Task: estimate the HSE06 hybrid DFT result for SrAg (Pm-3m).
Answer: density of states within about 0.2 eV of the Fermi energy 0.834 states/eV per atom and ⟨vF⟩ 5.983 10⁵ m/s

Q: What does r2SCAN+SOC give for AgCu2Pt (I-4m2)?
A: The density of states within about 0.2 eV of the Fermi energy is 0.342 states/eV per atom.

Q: What does DFT-LDA give for cubic AlMoTi2 (Fm-3m, #225)?
A: The density of states within about 0.2 eV of the Fermi energy is 0.710 states/eV per atom and the ⟨vF⟩ is 3.203 10⁵ m/s.

Task: estimate the SCAN result for tetragonal AuCaSi (P4/nmm, #129).
Answer: density of states within about 0.2 eV of the Fermi energy 0.513 states/eV per atom

Task: estimate the DFT-LDA result for tetragonal AgTiZr (I4mm, #107) (+1% [100] uniaxial strain).
Answer: density of states within about 0.2 eV of the Fermi energy 0.732 states/eV per atom and ⟨vF⟩ 3.149 10⁵ m/s

Task: estimate the AM05 result for orthorhombic TaP (Cmcm, #63).
Answer: density of states within about 0.2 eV of the Fermi energy 0.460 states/eV per atom and ⟨vF⟩ 4.648 10⁵ m/s

Q: What does DFT (PBEsol) give for monoclinic Cu4ScY (C2/m, #12)?
A: The density of states within about 0.2 eV of the Fermi energy is 0.408 states/eV per atom, the arithmetic mean of the Voigt and Reuss shear moduli is 31.51 GPa, the E_VRH is 85.03 GPa, the ν_VRH is 0.349, the longitudinal sound velocity vl (polycrystalline) is 4.480 km s⁻¹ and the isotropic aggregate VS is 2.155 km s⁻¹.

Q: What does OFR2 give for CrB-type NbB (Cmcm) (+4.5% biaxial strain in the (010) plane)?
A: The density of states within about 0.2 eV of the Fermi energy is 0.235 states/eV per atom, the ⟨vF⟩ is 5.105 10⁵ m/s, the E(ε) − E(0) is 80.69 meV atom⁻¹ and the mean biaxial stress (tension positive) is 23.66 GPa.